Calculated properties

| compound | space group | functional | average volume per atom [Å³ per atom] |
|---|---|---|---|
| Ga3ScO6 | R3 | DFT (PBEsol) | 10 |